DFT results

NbNi₂ (Fd-3m)
functional: PBEsol
unit-cell parameter a: 6.701 Å

Cu₃AsS₃Se (Cm), Ag incorporated on the Cu sublattice (Ag_Cu) (site 1 of 2), 1 in 12
functional: r2SCAN
unit-cell parameter a: 7.642 Å
unit-cell parameter b: 7.605 Å
unit-cell parameter c: 6.503 Å
avg. dopant–NN distance (4 neighbors): 2.531 Å
relative variation of the volume per atom: 1.771 %

Ti₂Nb₂CN₃ (P4mm), O incorporated on the N sublattice (O_N) (site 3 of 3), 1 in 12
functional: r2SCAN
unit-cell parameter a: 3.087 Å
unit-cell parameter c: 8.687 Å
avg. dopant–NN distance (6 neighbors): 2.300 Å
relative variation of the volume per atom: 0.486 %

Ca₂Rh (I4/mcm)
functional: r2SCAN
unit-cell parameter a: 7.010 Å
unit-cell parameter c: 6.267 Å
calculated density: 3.948 g/cm³
⟨d_NN⟩: 3.000 Å
minimum nearest-neighbour distance: 3.000 Å

Y₂Ir₄NiGa₃ (C222)
functional: r2SCAN
unit-cell parameter a: 5.755 Å
unit-cell parameter b: 5.759 Å
unit-cell parameter c: 10.49 Å

MgCdHgTe3 (P-4m2), In substituting for Cd, 1 in 4
functional: r2SCAN
unit-cell parameter a: 4.658 Å
unit-cell parameter c: 19.57 Å
avg. dopant–NN distance (4 neighbors): 2.913 Å
relative variation of the volume per atom: 1.520 %

Hf₆MnSn₂ (P-62m), Ga incorporated on the Sn sublattice (Ga_Sn), 1 in 6
functional: r2SCAN
unit-cell parameter a: 7.948 Å
unit-cell parameter c: 3.366 Å
avg. dopant–NN distance (11 neighbors): 3.033 Å
relative variation of the volume per atom: -1.144 %

Y₂Cu₃Zn₄Al (P-4m2), Si incorporated on the Al sublattice (Si_Al), 1 in 4
functional: r2SCAN
unit-cell parameter a: 3.978 Å
unit-cell parameter c: 10.68 Å
avg. dopant–NN distance (8 neighbors): 2.646 Å
relative variation of the volume per atom: -0.427 %

TaRhNiZn (I-4m2), W incorporated on the Ta sublattice (W_Ta), 1 in 8
functional: r2SCAN
unit-cell parameter a: 3.875 Å
unit-cell parameter c: 7.254 Å
avg. dopant–NN distance (12 neighbors): 2.663 Å
relative variation of the volume per atom: -0.416 %

CuIn2Se3Cl (P1)
functional: r2SCAN
unit-cell parameter a: 5.706 Å
unit-cell parameter b: 5.901 Å
unit-cell parameter c: 7.023 Å

half-Heusler TiPtGe (F-43m), Na incorporated on the Ti sublattice (Na_Ti), 1 in 8
functional: r2SCAN
unit-cell parameter a: 5.979 Å
avg. dopant–NN distance (4 neighbors): 2.692 Å
relative variation of the volume per atom: 1.492 %

ScSb₃Se₄Te₂ (Cm)
functional: r²SCAN+D3(BJ)
unit-cell parameter a: 19.73 Å
unit-cell parameter b: 4.046 Å
unit-cell parameter c: 7.098 Å
calculated density: 5.788 g/cm³
⟨d_NN⟩: 2.798 Å
conventional unit cell angle β: 96.50 °

Si₅C (P-4m2), Ge incorporated on the C sublattice (Ge_C), 1 in 8
functional: r2SCAN
unit-cell parameter a: 3.633 Å
unit-cell parameter c: 15.37 Å
avg. dopant–NN distance (4 neighbors): 2.349 Å
relative variation of the volume per atom: 3.025 %

Ag4GaSn (C2/m)
functional: r2SCAN
unit-cell parameter a: 7.161 Å
unit-cell parameter b: 17.59 Å
unit-cell parameter c: 4.759 Å

HfSn₂S₆ (C2/m)
functional: r²SCAN+D3(BJ)
unit-cell parameter a: 13.39 Å
unit-cell parameter b: 3.641 Å
unit-cell parameter c: 8.758 Å
calculated density: 4.904 g/cm³
⟨d_NN⟩: 2.550 Å
conventional unit cell angle β: 105.3 °

TaMo3Se6Te2 (P-6m2), Bi substituting for Mo (site 1 of 2), 1 in 12
functional: r²SCAN+D3(BJ)
unit-cell parameter a: 3.418 Å
unit-cell parameter c: 26.64 Å
avg. dopant–NN distance (6 neighbors): 2.745 Å
relative variation of the volume per atom: 2.873 %

alpha-SnO (P4/nmm), Tl incorporated on the Sn sublattice (Tl_Sn), 12.5% Tl
functional: r²SCAN+rVV10
unit-cell parameter a: 3.789 Å
unit-cell parameter c: 4.766 Å
avg. dopant–NN distance (4 neighbors): 2.573 Å
relative variation of the volume per atom: -0.128 %

Cu₃Ga₃Se₂Te₄ (Cc), Sb incorporated on the Se sublattice (Sb_Se) (site 1 of 2), 1 in 4
functional: r2SCAN
unit-cell parameter a: 20.58 Å
unit-cell parameter b: 8.312 Å
unit-cell parameter c: 7.250 Å
avg. dopant–NN distance (4 neighbors): 2.561 Å
relative variation of the volume per atom: 1.641 %

La₂GaTe (Cmcm), Cd incorporated on the Ga sublattice (Cd_Ga), 1 in 8
functional: r2SCAN
unit-cell parameter a: 4.652 Å
unit-cell parameter b: 24.55 Å
unit-cell parameter c: 4.459 Å
avg. dopant–NN distance (2 neighbors): 2.940 Å
relative variation of the volume per atom: 0.754 %

Zr3AlC2 MAX phase (P63/mmc), Ti substituting for Al, 1 in 6
functional: r2SCAN
unit-cell parameter a: 3.327 Å
unit-cell parameter c: 19.94 Å
avg. dopant–NN distance (12 neighbors): 3.189 Å
relative variation of the volume per atom: -0.462 %

CaNb₂Ir₂ (I4/mmm), Pd incorporated on the Ir sublattice (Pd_Ir), 1 in 10
functional: r2SCAN
unit-cell parameter a: 4.465 Å
unit-cell parameter c: 10.37 Å
avg. dopant–NN distance (5 neighbors): 2.632 Å
relative variation of the volume per atom: 0.375 %

BaV2O6 (C222), Ti substituting for V (site 1 of 2), 1 in 6
functional: HSE06
unit-cell parameter a: 8.404 Å
unit-cell parameter b: 12.92 Å
unit-cell parameter c: 8.053 Å
avg. dopant–NN distance (4 neighbors): 1.810 Å
relative variation of the volume per atom: 1.829 %

HgIn2PbCl4 (C2/m)
functional: r2SCAN
unit-cell parameter a: 13.18 Å
unit-cell parameter b: 4.377 Å
unit-cell parameter c: 9.025 Å
calculated density: 5.391 g/cm³
⟨d_NN⟩: 2.967 Å
conventional unit cell angle β: 112.8 °

TiNi₂Si₂ (I4/mmm)
functional: r2SCAN
unit-cell parameter a: 3.590 Å
unit-cell parameter c: 9.879 Å